Compound  Space group  Method  Atomic volume [Å³ per atom]
Au5Pd  P4/mmm  SOGGA  16.3
rhombohedral ordered Cd0.6Hg0.4Te  R3m, no. 160  HSE06  35.3